With ωB97M-V/SMD//B3LYP-D4, we obtain for the first transition state in the aqueous cleavage of the Si-B bond of SiF3-BH3⁻ (a cluster model of boron-doped silicon) by HF2⁻ (3 further explicit waters, etchant at 1 mol/L, associative path; at this point: Si-F forms and H transfer) (remark: continuum solvation is poor at so high a charge) a Wiberg index of the scissile Si–B bond to the leaving group of 0.98, an IAO atomic charge at the Si centre of 1.72 e, an IAO charge q(B) of the leaving atom of -0.84 e and a Wiberg bond index of the forming Si–F bond of 0.24.